With r2SCAN+rVV10 + harmonic transition-state theory on rescaled r2SCAN geometries and vibrations, we obtain for He(i) diffusion in titanium(IV) carbide (Fm-3m) (lowest-energy state has He occupying a C site with that C displaced, He partial pressure 1 bar, assuming dilute solution and no compound) (remark: not checked against measurements; reaching this path from the most stable site may cost more) a log10 P (permeability in atoms/m/s, T = 100 °C) of -66.1, a log10 P (permeability in atoms/m/s, T = 400 °C) of -29.4 and a log10 P (permeability in atoms/m/s, T = 800 °C) of -12.4.
With RPBE + harmonic transition-state theory on rescaled r2SCAN geometries and vibrations, we obtain for S(i) diffusion in elemental tantalum (P42/mnm) (H2S/H2 atmosphere with 1 bar of each gas, along the fastest direction [001], extrapolated from the dilute regime assuming no compound forms) (remark: not checked against measurements) a log10 P (permeability in atoms/m/s, T = 100 °C) of 6.1, a log10 P (permeability in atoms/m/s, T = 400 °C) of 11.9 and a log10 P (permeability in atoms/m/s, T = 800 °C) of 14.7.
Calculations on P(i) diffusion in moly disilicide (I4/mmm) (via kick-out of Si by P, along the fastest direction [001], p(P2) = 1 bar, assuming a dilute solution and no compound formation) with RPBE + harmonic transition-state theory on rescaled r2SCAN geometries and vibrations (remark: not checked against measurements) yield a log10 P (permeability in atoms/m/s, T = 100 °C) of -62.6, a log10 P (permeability in atoms/m/s, T = 400 °C) of -26.5 and a log10 P (permeability in atoms/m/s, T = 800 °C) of -9.7.
Calculations on F(i) diffusion in niobium(III) nitride (P-6m2) (HF/H2 atmosphere with 1 bar of each gas, along the fastest direction [001], extrapolated from the dilute regime assuming no compound forms) with r2SCAN + harmonic transition-state theory (remark: not checked against measurements) yield a log10 P (permeability in atoms/m/s, T = 100 °C) of -67.7, a log10 P (permeability in atoms/m/s, T = 400 °C) of -29.8 and a log10 P (permeability in atoms/m/s, T = 800 °C) of -12.1.
Calculations on C(i) diffusion in tantalum heminitride (P-31m) (stable site: C in place of N, N pushed out, fastest path inside the (001) plane, 1 bar partial pressure of both CH4 and H2, dilute, no compound forming) with PBEsol + harmonic transition-state theory on rescaled r2SCAN geometries and vibrations (remark: not checked against measurements; the lowest interstitial has a host atom off its site, which may take a high barrier to reach; in the undisturbed crystal it would dissolve less, bind to vacancies more strongly and perhaps move faster; reaching this path from the most stable site may cost more) yield a log10 P (permeability in atoms/m/s, T = 100 °C) of -25.9.
With r2SCAN+rVV10 + harmonic transition-state theory on rescaled r2SCAN geometries and vibrations, we obtain for B(i) diffusion in molybdenum hemicarbide (Pbcn) (B2H6/H2 atmosphere with 1 bar of each gas, along the fastest direction [001], extrapolated from the dilute regime assuming no compound forms) (remark: not checked against measurements; one saddle of the network is mostly a move of host atoms, with an assumed prefactor; beyond the dilute limit, so only a formal value) a log10 P (permeability in atoms/m/s, T = 400 °C) of 7.0 and a log10 P (permeability in atoms/m/s, T = 800 °C) of 14.8.
With r2SCAN + harmonic transition-state theory, we obtain for Cl(i) diffusion in tungsten mononitride (Pm-3m) (Cl replacing N at rest, the N atom kicked out, gas reference HCl and H2 at 1 bar each, dilute, no compounds formed) (remark: not checked against measurements; the lowest interstitial has a host atom off its site, which may take a high barrier to reach; in the undisturbed crystal it would dissolve less, bind to vacancies much more strongly and perhaps move faster; one saddle of the network is mostly a move of host atoms, with an assumed prefactor; a lower path may have been missed) a log10 P (permeability in atoms/m/s, T = 100 °C) of -114.7, a log10 P (permeability in atoms/m/s, T = 400 °C) of -56.3 and a log10 P (permeability in atoms/m/s, T = 800 °C) of -29.1.
Calculations on Br migration by the interstitial mechanism in Ni (Fm-3m) (ferromagnetic, under 1 bar each of HBr and H2, as if the solution stayed dilute and no compound formed) with r2SCAN + harmonic transition-state theory on rescaled RPBE geometries and vibrations (remark: not checked against measurements; the small cell strains the interstitial, raising its energy; the small cell strains the saddle, raising its energy; this functional tends to overestimate metals' moments) yield a log10 P (permeability in atoms/m/s, T = 100 °C) of -89.8, a log10 P (permeability in atoms/m/s, T = 400 °C) of -42.2 and a log10 P (permeability in atoms/m/s, T = 800 °C) of -20.1.
With PBEsol + harmonic transition-state theory on rescaled r2SCAN geometries and vibrations, we obtain for C(i) diffusion in Ta4N5 (I4/m) (via kick-out of N by C, along the fastest direction [001], p(CH4) = p(H2) = 1 bar, assuming a dilute solution and no compound formation) (remark: not checked against measurements) a log10 P (permeability in atoms/m/s, T = 100 °C) of -69.8, a log10 P (permeability in atoms/m/s, T = 400 °C) of -26.3 and a log10 P (permeability in atoms/m/s, T = 800 °C) of -6.0.
Calculations on I(i) diffusion in aluminium (Fm-3m) (I replacing Al at rest, the Al atom kicked out, gas reference I2 at 1 bar, dilute, no compounds formed) with RPBE + harmonic transition-state theory on rescaled r2SCAN geometries and vibrations (remark: not checked against measurements; the small cell strains the interstitial, raising its energy; the small cell strains the saddle, raising its energy; one saddle of the network is mostly a move of host atoms, with an assumed prefactor; a lower path may have been missed; reaching this path from the most stable site may cost more) yield a log10 P (permeability in atoms/m/s, T = 100 °C) of -73.1, a log10 P (permeability in atoms/m/s, T = 400 °C) of -32.8 and a log10 P (permeability in atoms/m/s, T = 800 °C) of -14.1.
Calculations on Br(i) diffusion in gold dialuminide (Fm-3m) (Br2 atmosphere at 1 bar, treated as a dilute solid solution with no compound precipitation) with r2SCAN+rVV10 + harmonic transition-state theory on rescaled r2SCAN geometries and vibrations (remark: not checked against measurements; the lowest interstitial has a host atom off its site, which may take a high barrier to reach; in the undisturbed crystal it would dissolve less, bind to vacancies much more strongly and perhaps move faster; the barrier differs much at the rougher settings that chose the path; reaching this path from the most stable site may cost more) yield a log10 P (permeability in atoms/m/s, T = 100 °C) of -30.9, a log10 P (permeability in atoms/m/s, T = 400 °C) of -9.2 and a log10 P (permeability in atoms/m/s, T = 800 °C) of 0.9.
With r2SCAN + harmonic transition-state theory, we obtain for N(i) diffusion in trimolybdenum silicide (Pm-3n) (N2 atmosphere at 1 bar, treated as a dilute solid solution with no compound precipitation) (remark: not checked against measurements) a log10 P (permeability in atoms/m/s, T = 100 °C) of -23.7, a log10 P (permeability in atoms/m/s, T = 400 °C) of -5.0 and a log10 P (permeability in atoms/m/s, T = 800 °C) of 3.7.
With PBEsol + harmonic transition-state theory on rescaled r2SCAN geometries and vibrations, we obtain for P migration by the interstitial mechanism in Ni2Si (Pnma) (at rest P takes a site of Si and pushes that atom out, in the fastest direction, along [010], under 1 bar of P2, as if the solution stayed dilute and no compound formed) (remark: not checked against measurements; the lowest interstitial has a host atom off its site, which may take a high barrier to reach; in the undisturbed crystal it would dissolve less, bind to vacancies more strongly and perhaps move faster; the small cell strains the saddle, raising its energy; reaching this path from the most stable site may cost more) a log10 P (permeability in atoms/m/s, T = 100 °C) of -21.8, a log10 P (permeability in atoms/m/s, T = 400 °C) of -4.3 and a log10 P (permeability in atoms/m/s, T = 800 °C) of 4.0.
With r2SCAN+rVV10 + harmonic transition-state theory on rescaled r2SCAN geometries and vibrations, we obtain for N(i) diffusion in tungsten silicide (I4/mmm) (direction of highest diffusivity, in the (001) plane, exposed to N2 at 1 bar, treated as a dilute solid solution with no compound precipitation) (remark: not checked against measurements) a log10 P (permeability in atoms/m/s, T = 100 °C) of -36.9, a log10 P (permeability in atoms/m/s, T = 400 °C) of -12.5 and a log10 P (permeability in atoms/m/s, T = 800 °C) of -1.2.
Calculations on S(i) diffusion in tantalum disilicide (P6222) (parallel to [001], the direction of highest diffusivity, in S2 gas at 1 bar, treated as a dilute solid solution with no compound phases, at equilibrium S replaces one Si and pushes it off its site) with RPBE + harmonic transition-state theory on rescaled r2SCAN geometries and vibrations (remark: not checked against measurements; one saddle of the network is mostly a move of host atoms, with an assumed prefactor; reaching this path from the most stable site may cost more) yield a log10 P (permeability in atoms/m/s, T = 100 °C) of -54.6, a log10 P (permeability in atoms/m/s, T = 400 °C) of -22.8 and a log10 P (permeability in atoms/m/s, T = 800 °C) of -7.9.
With r2SCAN+rVV10 + harmonic transition-state theory on rescaled r2SCAN geometries and vibrations, we obtain for S migration by the interstitial mechanism in Ti5Si3 (P63/mcm) (in the fastest direction, along [001], under 1 bar each of H2S and H2, as if the solution stayed dilute and no compound formed) (remark: not checked against measurements; a lower path may have been missed; beyond the dilute limit, so only a formal value) a log10 P (permeability in atoms/m/s, T = 100 °C) of 15.5, a log10 P (permeability in atoms/m/s, T = 400 °C) of 17.0 and a log10 P (permeability in atoms/m/s, T = 800 °C) of 17.8.
Calculations on Ar(i) diffusion in titanium trialuminide (I4/mmm) (Ar replacing Al at rest, the Al atom expelled, fastest in-plane direction of (001), under 1 bar of Ar gas, ideal dilute solution, no compound phase) with RPBE + harmonic transition-state theory on rescaled r2SCAN geometries and vibrations (remark: not checked against measurements; the lowest interstitial has a host atom off its site, which may take a high barrier to reach; in the undisturbed crystal it would dissolve less, bind to vacancies much more strongly and perhaps move faster; one saddle of the network is mostly a move of host atoms, with an assumed prefactor; reaching this path from the most stable site may cost more) yield a log10 P (permeability in atoms/m/s, T = 100 °C) of -114.9, a log10 P (permeability in atoms/m/s, T = 400 °C) of -56.7 and a log10 P (permeability in atoms/m/s, T = 800 °C) of -29.6.
With r2SCAN + harmonic transition-state theory, we obtain for H(i) diffusion in niobium diboride (P6/mmm) (tunnelling ignored, direction of most rapid transport, along the (001) planes, exposed to 1 bar of H2 gas, dilute limit assumed, formation of compounds disregarded) (remark: not checked against measurements; the real crystal is probably full of vacancies, unlike this ideal one) a log10 P (permeability in atoms/m/s, T = 100 °C) of -18.8, a log10 P (permeability in atoms/m/s, T = 400 °C) of -2.0 and a log10 P (permeability in atoms/m/s, T = 800 °C) of 5.8.
With PBEsol + harmonic transition-state theory on rescaled r2SCAN geometries and vibrations, we obtain for P(i) diffusion in niobium disilicide (P6222) (via kick-out of Si by P, along the fastest direction [001], p(PH3) = p(H2) = 1 bar, assuming a dilute solution and no compound formation) (remark: not checked against measurements; one saddle of the network is mostly a move of host atoms, with an assumed prefactor) a log10 P (permeability in atoms/m/s, T = 100 °C) of -24.4, a log10 P (permeability in atoms/m/s, T = 400 °C) of -3.5 and a log10 P (permeability in atoms/m/s, T = 800 °C) of 6.3.
Calculations on Br(i) diffusion in nickel monosilicide (Pnma) (in its stable configuration Br displaces Si and occupies its site, along [010], where diffusion is fastest, HBr and H2 partial pressures of 1 bar each, dilute limit assumed, compound formation neglected) with r2SCAN+rVV10 + harmonic transition-state theory on rescaled r2SCAN geometries and vibrations (remark: not checked against measurements; the small cell strains the interstitial, raising its energy; the small cell strains the saddle, raising its energy; one saddle of the network is mostly a move of host atoms, with an assumed prefactor; reaching this path from the most stable site may cost more) yield a log10 P (permeability in atoms/m/s, T = 100 °C) of -90.4, a log10 P (permeability in atoms/m/s, T = 400 °C) of -42.7 and a log10 P (permeability in atoms/m/s, T = 800 °C) of -20.5.
With RPBE + harmonic transition-state theory on rescaled r2SCAN geometries and vibrations, we obtain for P(i) diffusion in scandium trialuminide (Pm-3m) (PH3 and H2 partial pressures of 1 bar each, dilute-solution approximation, compound formation neglected) (remark: not checked against measurements) a log10 P (permeability in atoms/m/s, T = 400 °C) of -2.3.
With r2SCAN+rVV10 + harmonic transition-state theory on rescaled r2SCAN geometries and vibrations, we obtain for P(i) diffusion in rhodium aluminide (Pm-3m) (PH3 and H2 partial pressures of 1 bar each, dilute-solution approximation, compound formation neglected) (remark: not checked against measurements; the small cell strains the interstitial, raising its energy; the small cell strains the saddle, raising its energy) a log10 P (permeability in atoms/m/s, T = 100 °C) of -62.5, a log10 P (permeability in atoms/m/s, T = 400 °C) of -24.3 and a log10 P (permeability in atoms/m/s, T = 800 °C) of -6.5.
Calculations on Cl(i) diffusion in tungsten hemicarbide (P-31m) (fastest diffusion direction, in the (001) plane, p(HCl) = p(H2) = 1 bar, assuming a dilute solution and no compound formation) with r2SCAN+rVV10 + harmonic transition-state theory on rescaled r2SCAN geometries and vibrations (remark: not checked against measurements; reaching this path from the most stable site may cost more) yield a log10 P (permeability in atoms/m/s, T = 100 °C) of -82.6, a log10 P (permeability in atoms/m/s, T = 400 °C) of -38.5 and a log10 P (permeability in atoms/m/s, T = 800 °C) of -17.9.
With r2SCAN+rVV10 + harmonic transition-state theory on rescaled r2SCAN geometries and vibrations, we obtain for O(i) diffusion in TiRu (Pm-3m) (H2O and H2 partial pressures of 1 bar each, dilute-solution approximation, compound formation neglected) (remark: not checked against measurements) a log10 P (permeability in atoms/m/s, T = 100 °C) of -13.8, a log10 P (permeability in atoms/m/s, T = 400 °C) of 1.6 and a log10 P (permeability in atoms/m/s, T = 800 °C) of 8.9.
Calculations on Cl migration by the interstitial mechanism in V2AlC (P63/mmc) (in the fastest direction, within the (001) plane, under 1 bar of Cl2, as if the solution stayed dilute and no compound formed) with RPBE + harmonic transition-state theory on rescaled r2SCAN geometries and vibrations (remark: not checked against measurements; one saddle of the network is mostly a move of host atoms, with an assumed prefactor) yield a log10 P (permeability in atoms/m/s, T = 100 °C) of -52.2, a log10 P (permeability in atoms/m/s, T = 400 °C) of -21.3 and a log10 P (permeability in atoms/m/s, T = 800 °C) of -6.8.
Calculations on P(i) diffusion in cobalt disilicide (Fm-3m) (P replacing Co at rest, the Co atom kicked out, gas reference P2 at 1 bar, dilute, no compounds formed) with r2SCAN + harmonic transition-state theory (remark: not checked against measurements; reaching this path from the most stable site may cost more) yield a log10 P (permeability in atoms/m/s, T = 100 °C) of -23.5, a log10 P (permeability in atoms/m/s, T = 400 °C) of -5.0 and a log10 P (permeability in atoms/m/s, T = 800 °C) of 3.6.
With RPBE + harmonic transition-state theory on rescaled r2SCAN geometries and vibrations, we obtain for He(i) diffusion in titanium (P63/mmc) ([001] direction (fastest transport), He partial pressure 1 bar, extrapolated from infinite dilution, compounds not considered) (remark: not checked against measurements) a log10 P (permeability in atoms/m/s, T = 100 °C) of -27.7, a log10 P (permeability in atoms/m/s, T = 400 °C) of -7.6 and a log10 P (permeability in atoms/m/s, T = 800 °C) of 1.7.
With PBEsol + harmonic transition-state theory on rescaled r2SCAN geometries and vibrations, we obtain for P(i) diffusion in titanium monosilicide (Pnma) (direction of maximum diffusivity [010], in P2 at 1 bar, extrapolated from infinite dilution, compound phases not considered) (remark: not checked against measurements) a log10 P (permeability in atoms/m/s, T = 100 °C) of -24.9, a log10 P (permeability in atoms/m/s, T = 400 °C) of -6.2 and a log10 P (permeability in atoms/m/s, T = 800 °C) of 2.5.
Calculations on S(i) diffusion in tantalum(III) nitride (P-6m2) (stable site: S in place of N, N pushed out, fastest path inside the (001) plane, 1 bar partial pressure of both H2S and H2, dilute, no compound forming) with r2SCAN + harmonic transition-state theory (remark: not checked against measurements; the small cell strains the interstitial, raising its energy; the small cell strains the saddle, raising its energy; a lower path may have been missed) yield a log10 P (permeability in atoms/m/s, T = 100 °C) of -141.1, a log10 P (permeability in atoms/m/s, T = 400 °C) of -69.5 and a log10 P (permeability in atoms/m/s, T = 800 °C) of -36.2.
With r2SCAN+rVV10 + harmonic transition-state theory on rescaled r2SCAN geometries and vibrations, we obtain for P(i) diffusion in vanadium disilicide (P6222) (via kick-out of Si by P, along the fastest direction [001], p(P2) = 1 bar, assuming a dilute solution and no compound formation) (remark: not checked against measurements; one saddle of the network is mostly a move of host atoms, with an assumed prefactor; a lower path may have been missed) a log10 P (permeability in atoms/m/s, T = 100 °C) of -42.3, a log10 P (permeability in atoms/m/s, T = 400 °C) of -15.6 and a log10 P (permeability in atoms/m/s, T = 800 °C) of -3.2.
Calculations on Cl migration by the interstitial mechanism in NbC (Fm-3m) (at rest Cl takes a site of C and pushes that atom out, under 1 bar of Cl2, as if the solution stayed dilute and no compound formed) with PBEsol + harmonic transition-state theory on rescaled r2SCAN geometries and vibrations (remark: not checked against measurements; the defect's cell may have distorted, which slightly raises its energy; the small cell strains the interstitial, raising its energy; the small cell strains the saddle, raising its energy; a lower path may have been missed; reaching this path from the most stable site may cost more) yield a log10 P (permeability in atoms/m/s, T = 100 °C) of -127.4, a log10 P (permeability in atoms/m/s, T = 400 °C) of -62.8 and a log10 P (permeability in atoms/m/s, T = 800 °C) of -32.8.
Calculations on S(i) diffusion in rhodium monosilicide (Pnma) (via kick-out of Si by S, along the fastest direction [010], p(S2) = 1 bar, assuming a dilute solution and no compound formation) with r2SCAN+rVV10 + harmonic transition-state theory on rescaled r2SCAN geometries and vibrations (remark: not checked against measurements) yield a log10 P (permeability in atoms/m/s, T = 100 °C) of -41.1, a log10 P (permeability in atoms/m/s, T = 400 °C) of -15.1 and a log10 P (permeability in atoms/m/s, T = 800 °C) of -2.9.